Calculated properties

crystal, space group, theory, result
Sc2Y, "P6/mmm, No. 191", HSE06, ΔH_f 0.08 eV/atom
CaPr2S3, "P-3m1, No. 164", HSE03, net spin moment 0.71 μ_B/atom
BaMgAg2In2, "P-3m1, No. 164", r2SCAN, crystallographic density D_x 6.309 g/cm³; avg. NN distance r_NN 2.969 Å; unit-cell parameter a 4.771 Å; c 8.106 Å; mean distance between the barium site and the 14 closest atoms 3.830 Å
In5GaS8, "I-4, No. 82", PET-OMAD-S (machine-learned potential), "elastic constant C44 18.40 GPa; Poisson's ratio (Hill) 0.317; speed of sound (longitudinal, polycrystalline) 3.980 km/s; shear sound speed (polycrystalline) 2.061 km/s; Debye temperature (elastic) 241.3 K"